Calculated properties

Within DFT (PBEsol), trigonal Rb₂KTaNb₂O₉ [P3m1] is found to have a bulk modulus of 125 GPa. Within DFT (PBEsol), tetragonal intermetallic PtPdAgGa [P4mm] is found to have a density of states within about 0.4 eV of the Fermi level of 0.261 states/eV per atom. Within DFT (PBEsol), the (110) surface of Ni3Cu [P4/mmm] (7.0 Å film) is found to have a surface energy of 2.5 J/m². Within LDA+SOC, the (0001) surface of CrRu3 [P63/mmc] (6.3 Å film) (remark: doubtful: it includes the strain energy of another functional's geometry) is found to have a surface energy of 3.0 J/m². Within PET-OMat-S (machine-learned potential), the Ti_Cr defect (next to 8 Cr) in rhombohedral intermetallic V₃Cr₄ [R3̄] (1-in-16 replacement) is found to have a substitution energy of 0.4 eV. A (110) slab of cubic SnPtGe (tin platinum germanide) [F4̄3m] (t_film = 6.6 Å) was studied in HSE06 hybrid DFT (remark: doubtful), where its density of states within about 0.2 eV of the Fermi level equals 0.367 states/eV per atom. Within r2SCAN meta-GGA, a (112̄0) slab of rhombohedral HgZn₄SeTe₄ [R3m] (t_film = 6.4 Å) is found to have an electron affinity of 3.6 eV. Within HSE06 hybrid DFT, In substituting for Al in ZrRhAl2 [P4/mmm] (1 in 16) is found to have a substitution energy of 1.1 eV. tetragonal intermetallic Hf₈FeCoZn₂ [I4/mmm] was studied in GAM, where its volume equals 19 Å³ per atom. tetragonal intermetallic Ag₃Cu₂ [P4/nmm] was studied in MACE-MPA-0 (machine-learned potential), where its bulk modulus equals 93 GPa. Within HSE06 hybrid DFT, orthorhombic LaPtGe₂ (lanthanum platinum germanide) [Cmcm] is found to have a formation energy of -1.1 eV per atom. tetragonal ZnCdSn₂Sb₄ (zinc cadmium tin antimonide) [I4̄] was studied in PET-MAD-S 1.6 (machine-learned potential), where its volume equals 33 Å³ per atom. Within r2SCAN meta-GGA, Au substituting for Cd in zinc-blende CdSe [F-43m] (1 in 16) is found to have a lattice constant a of 6.118 Å, a mean distance from the doped site to its 4 nearest neighbours of 2.591 Å and a change in volume per atom of -0.727 %. tetragonal intermetallic TiNi₄ [I4/m] was studied in MEAM (force field), where its lowest optical phonon at the zone centre (negative if imaginary) equals 159.1 cm⁻¹. Within DFT-LDA, the Au_Mg defect in orthorhombic MgGeN₂ [Pna2₁] (1-in-8 replacement) is found to have a net spin moment of the cell of 0.914 μB and a largest spin moment on one atom of 0.298 μB. A (100) slab of tetragonal Ni₂Si (nickel silicide) [P4/nmm] (t_film = 11.9 Å) was studied in HSE03, where its work function equals 4.7 eV. Experimentally, Ni2Si (Pnma) has a work function of 4.9 eV.